DFT results

crystal  space group  case  theory  remark  result  measured
In3Au2P5  P4/mmm  -  PET-OMat-S (machine-learned potential)  -  heat of formation 0.15 eV per atom  -
CoGeF4  #31  -  DFT (PBEsol)  -  density 4.160 g/cm3; average distance from each atom to its closest neighbor 1.956 Å; cell length a 5.647 Å; lattice parameter b 5.621 Å; lattice constant c 5.220 Å; ⟨d⟩ from the Co site to its 6 NNs 2.061 Å  -
HfTi2Ga4  Immm  -  SG4  -  heat of formation -0.49 eV per atom  -
YZnIn  #44  -  r2SCAN meta-GGA  -  density of states within about 0.2 eV of the Fermi energy 0.481 states/eV per atom  -
BaLi4As2  #166  on the lattice of BaLi4Sb2  DFT (PBEsol)  -  hole eff. mass (directional harmonic avg.) 0.301 m0  -
ferroelectric lithium metaniobate  #161  -  r2SCAN meta-GGA  -  heat of formation -2.72 eV per atom  formation enthalpy -1338 kJ/mol
SbNO2F6  Cmmm  at 2 GPa  HSE06+D3  -  calculated bandgap 6.02 eV  -
C5H10N2NiO8  #2  at 2 GPa  rVV10  without LO-TO splitting  maximum zone-center phonon frequency (no LO-TO splitting) 3415 cm^-1  -
CuBiO2  #194  -  HSE06 hybrid DFT  -  cell length a 3.701 Å; lattice constant c 11.60 Å; density 7.349 g/cm3; average distance from each atom to its closest neighbor 1.964 Å  -
PbSn2Se2Te  Cmc21  -  PET-OMat-S (machine-learned potential)  -  heat of formation -0.41 eV per atom  -
Sc2NiInO6  R3  -  HSE06 hybrid DFT  -  net magnetic moment μ 0.10 μB per atom  -
CaCrNiAs2  #119  spins 120° spiral  DFT-LDA  doubtful  energy relative to the ferromagnetically initialized state -1.725 meV per Cr atom  -
Ga3TiSn2N2  #156  -  r2SCAN+SOC  -  density of states within about 0.2 eV of the Fermi energy 0.348 states/eV per atom  -
TaCoPt2Al4  #123  -  MACE-MPA-0 (machine-learned potential)  -  shear modulus (VRH average) 59.38 GPa; Young's modulus E in the Hill approximation 160.9 GPa; C11 248.0 GPa; C12 157.6 GPa; C13 162.2 GPa; C33 208.8 GPa  -
Fe5Pt4Mn  #47  -  DFT (PBEsol)  doubtful  density of states within about 0.2 eV of the Fermi energy 1.175 states/eV per atom  -
CrAl12  #204  -  DFT (PBEsol)  -  density 3.009 g/cm3; average distance from each atom to its closest neighbor 2.657 Å; cell length a 7.458 Å; ⟨d⟩ from the Al site to its 11 NNs 2.783 Å  -